amorphous In-Ga oxide (In:Ga = 3:1), Ga atom (bonded to 4 O at 1.80 to 1.88 Å), defect-free, quenched sample 7 by LAK on r2SCAN geometries (remark: such values missed their lab check; a learned potential made the glass) => ⁷¹Ga QCC (C_Q) 17.9 MHz
(2×1)-reconstructed Si(100) surface with each dimer atom capped by a single H, band of the skeletal bend at C bonded to two C and O (mixed with the rock of CH3 bonded to C; C-C stretch of CH bonded to two C; the highest in wavenumber of 4 such; 2 modes per cell) at the reacting site after the step Si-H* + Ir(acac)3 → Si-Ir(acac)2* + Hacac, cell area 1.2 nm² by DFT (PBEsol) (remark: the product may have lower forms) => intensity-weighted average harmonic wavenumber 915 1/cm
surface of amorphous HfO₂, initially bare, where 0.8 O per nm² are each replaced by 2 F, recoil ejection of Hf from the surface, kick along the outward normal to the Hf atom, which has 5 Hf-O and 1 Hf-F bonds to the surface and lies 1.08 Å below the highest atom, 1.19 nm² cell at 0 K, one trajectory after a recoil of 19.77 eV, the departing fragment being the kicked atoms with any ligands that hung on them, less any that have broken away by r2SCAN molecular dynamics (remark: a learned potential made the glass) => kinetic energy of the leaving fragment in the normal direction, t = 109.08 fs 2.95 eV, kinetic energy of the leaving fragment in the normal direction, t = 139.98 fs 2.18 eV, kinetic energy of the leaving fragment in the normal direction, t = 170.22 fs 2.35 eV, kinetic energy of the leaving fragment in the normal direction, t = 207.82 fs 1.26 eV, kinetic energy of the leaving fragment in the normal direction, t = 246.99 fs 1.26 eV
4H-SiC in P63mc, Si on C's site next to interstitial F, on the quasi-cubic site of C, net spin 0 μB at charge +3 and 1 μB at charge +2 by HISS (remark: one charge is never the lowest (negative U); such values missed their lab check) => ΔE_rel at q = +3, initial geometry q = +2 1.78 eV, Huang–Rhys factor S for relaxation in charge state +3 from the geometry of charge state +2 36, ħω_eff, charge state q = +3, along the +3/+2 configuration coordinate 49 meV, ħω_eff, charge state q = +2, along the +3/+2 configuration coordinate 41 meV
Sc substituting for one Si atom at a depth of 0.6 Å in Co/Si-terminated CoSi(100) by rev-vdW-DF2 (remark: this method missed its lab check on pure metals) => segregation energy ΔE_seg referenced to a like site 4.4 Å beneath the surface (negative values favour this site) -0.87 eV
amorphous multicomponent oxide with In, Ga and Zn cations in a mole ratio of 2:3:1, O atom (neighbours Zn at 1.96 Å (which has 4 O), In at 2.06 Å (5 O), In at 2.10 Å (5 O); 2.63 Å from the defect) at an O vacancy (charge 0; the missing O was bonded to 2 Ga and 1 Zn; nearest metals Ga at 1.5 Å, Zn at 1.8 Å, In at 2.5 Å, Ga at 3.0 Å and Zn at 3.2 Å) by HSE06 ΔSCF on r2SCAN geometries (remark: not checked against measurements; a learned potential made the glass) => EB(O 1s) − ⟨EB(O 1s, defect-free film)⟩ -1.03 eV
AlN in P6₃mc, Al-site Ca at an a-type TED, Burgers vector 1/3⟨11-20⟩, line along [0001], glide plane (1-100), core structure: 4 ring, one defect per 10.0 Å of line by r2SCAN meta-GGA (remark: this method missed its lab check in Si; the clean core has a lower form, which was corrected for) => segregation energy to the dislocation with EF at VBM + 0.56 eV, sign chosen so that positive means attraction 3.80 eV, segregation energy to the dislocation with EF at VBM + 3.09 eV, sign chosen so that positive means attraction 3.66 eV
WO₃ glass, reaction W-O + HCl → W-Cl + H-O of one molecule with one W-O bond, at one 1.7 Å bond picked for a low transition state, with the attacked W bonded to 5 O, and the leaving O to 1 W by r2SCAN+rVV10 (remark: a learned potential made the glass; other bonds change too; its cells are open ones, with large voids; rough, as the saddle's unstable mode wasn't resolved; the attacked bond doesn't fully break) => ΔZPE‡ relative to the separated gas molecule and glass host 0.02 eV
GaN(0001), with OH on three in four of the top Ga atoms and H₂O on the rest, reaction O-H* + ZnEt2 → O-ZnEt* + C2H6 (first ligand exchange), 1.05 nm² surface cell by rev-vdW-DF2//r2SCAN+rVV10 (remark: not checked against measurements; the polar slab has an unscreened field) => pre-reaction adsorption energy, negative when bound -0.29 eV
α-Al₂O₃, zirconium–carbon defect pair (Zr_Al–C_Al), charge -1, spin 1/2, about C1 symmetry, nucleus: O with 3 Al at 1.77 to 1.88 Å, 2.45 Å from the atom with the most spin by PBEsol on HSE06 geometries (remark: this charge is never the stable one) => isotropic ¹⁷O HFCC -23.5 MHz, axial component of the ¹⁷O hyperfine tensor, (A∥ − A_iso)/2 -5.40 MHz, eQV_zz/h at the ¹⁷O nucleus 3.00 MHz, atomic spin population (Voronoi partitioning) 0.034 electrons
Rh in Fm3̄m, Si impurity on the (111) surface, Si substituting for a surface-layer Rh atom at the foot of the close-packed B-type step (triangular microfacet) on unreconstructed vicinal (332), terrace width 12.3 Å, one Si per 8.0 Å of step by DFT (PBEsol) => Δz above the unrelaxed step-edge atoms -2.14 angstrom, lateral offset from the unrelaxed step edge toward the lower terrace 0.86 angstrom, d_min(Si-Rh) 2.50 angstrom
amorphous multicomponent oxide with In, Ga and Zn cations in a mole ratio of 1:1:2, Zn atom (bonded to 4 O; 3.28 Å from the defect) at an O vacancy holding one H (charge +1; as H on metal; the missing O was bonded to 1 Ga and 3 Zn; nearest metals Zn at 1.8 Å, Zn at 1.8 Å, Zn at 2.2 Å, Ga at 2.7 Å and Zn at 3.3 Å) by HSE06 on r2SCAN geometries (remark: such values missed their lab check; a learned potential made the glass) => ⁶⁷Zn NMR quadrupolar coupling parameter C_Q -23.1 MHz
palladium interstitial in amorphous HfO₂, charge state +2, averaged over the lowest-energy site in each cell by r2SCAN meta-GGA (remark: this method missed its lab check; a learned potential made the glass) => NN distance around Pd 1.98 angstrom
amorphous multicomponent oxide with In, Ga and Zn cations in a mole ratio of 3:2:1, Ga atom (neighbours O at 1.87, 1.89 and 1.92 Å; H at 1.68 and 1.79 Å; nearest metal Ga at 3.15 Å; 1.59 Å from the defect) at an O vacancy holding two H (charge 0; as two H on metals; the missing O was bonded to 2 In and 2 Ga; nearest metals Ga at 1.6 Å, Ga at 1.9 Å, In at 2.9 Å, In at 3.4 Å and In at 3.5 Å) by r2SCAN ΔSCF (remark: not checked against measurements; a learned potential made the glass; includes a lasting rearrangement of the glass) => EB(Ga 2p) − ⟨EB(Ga 2p, defect-free film)⟩ 0.23 eV
AlRh in Pm3̄m, one He atom captured by the Al monovacancy, helium with 8 Rh and 6 Al in its coordination shell by PBEsol on rescaled r2SCAN geometries (remark: not checked against measurements) => Eb of interstitial He to the vacancy (no ZPE, Eb > 0 for attraction) 3.73 eV, energy released when the vacancy captures an interstitial He atom (positive if exothermic, with r²SCAN zero-point correction) 3.77 eV
rutile TiO₂ in P4₂/mnm, chromium incorporated on the titanium sublattice (Cr_Ti), charge 0, spin 1, about C2 symmetry, nucleus: Ti with 6 O at 1.92 to 2.05 Å, 3.52 Å from the atom with the most spin, mean of 4 alike by DD-PBE0 on HSE06 geometries (remark: hardly checked against measurements for such a metal) => isotropic hyperfine parameter a for ⁴⁷Ti -0.71 MHz, ⁴⁷Ti anisotropic hyperfine coupling b (A∥ = a + 2b) -0.18 MHz
Zn4SeS3 in P-43m, interstitial Ru, an ordered alloy, with the pure elements as reservoirs by r2SCAN with HSE06 band edges (remark: a lower state may be missing; not checked against measurements) => formation energy for EF in the middle of the band gap 3.50 eV, most stable charge state with the Fermi level at midgap 1 e
intermediate of the gas-phase abstraction MoO2Cl2 + GeH3 → MoO2Cl + GeH3Cl, 2S+1 = 2, both reacting bonds (old and new) present by PW6B95-D3(BJ)//ωB97X-D3(BJ) (remark: not checked against measurements) => ΔH(298 K) relative to separated reactants -69.2 kJ/mol
fluorinated (1̄11)-oriented slab of monoclinic ZrO₂ with 18.0 × 10¹⁴ fluorine atoms per cm², reaction ZrI3* + F* → Zr vacancy + ZrFI3(g) at a top Zr atom (originally bonded to 6 F; already out on the surface, 6.4 Å from its lattice site), after surface restructuring, in a cell of 1.33 nm² by r2SCAN+rVV10 (remark: not checked against measurements; the surface has many rebuilt forms, and lower ones may exist; the surface is metastable, as it has a lower form) => E_des(etch product) 2.37 eV
bare rutile SnO2(110), ordered monolayer of the alcohol C8H18O (R-OH → RO* + H*, R = octyl, H* on a surface anion), 4.66 molecules per nm², 2 per cell by BEEF-vdW on rev-vdW-DF2 geometries (remark: this kind of calculation missed its lab check; sensitive to the slab's thickness; such changes were mostly too negative; protons moved, so the layer isn't quite the equation's product) => work function change upon coating (vacuum level shift, no band bending) -1.96 eV
a regular Hf atom (as a self-trapping site) near the interface of HfO2/SiO2 on Si0.75Ge0.25(001) strained to Si, 2.8 Å into the amorphous HfO2 from interface 3, the second interface of SiO2 with HfO2, at a site bonded to 5 O, Fermi level at the VBM of Si0.75Ge0.25 by HISS (remark: one site in one model; not checked against measurements) => E_f(0) vs. as-built neutral site 0.00 eV
amorphous oxide of In and Zn in the atomic ratio 5:1, In atom (neighbours O at 2.07, 2.11, 2.11, 2.21 and 2.47 Å; nearest metal In at 3.05 Å; 2.14 Å from the defect) at an O vacancy (charge +2; the missing O was bonded to 3 In; nearest metals In at 2.1 Å, In at 2.1 Å, In at 2.7 Å, Zn at 3.0 Å and In at 3.8 Å) by LAK on r2SCAN geometries (remark: such values missed their lab check, which had only other elements; a learned potential made the glass) => ¹¹⁵In NQCC (C_Q) -328 MHz, asymmetry parameter η of the electric field gradient tensor 0.78
amorphous SiO₂ with 4.1 × 10¹⁴ OH groups/cm², reaction O-H* + O-B(NMe2)2* → (O)2B(NMe2)* + HNMe2 (later ligand exchange; following O-H* + B(NMe2)3 → O-B(NMe2)2* + HNMe2; the grafted B is bonded to one O of the surface), 1.45 nm² supercell by rev-vdW-DF2//r2SCAN+rVV10 (remark: r2SCAN+rVV10 missed its lab check on barriers; one patch of a glass that a learned potential made) => Ea 0.56 eV, activation barrier for the reverse reaction, starting from the adsorbed products 0.81 eV
SiH₂Cl₂ on the unpassivated, W-terminated (0001) surface of WC, 1.14 intact molecules per nm² by rev-vdW-DF2 (remark: at best metastable, as a reacted form is lower in r2SCAN+rVV10) => shortest bond from adsorbate Si to surface W 2.51 angstrom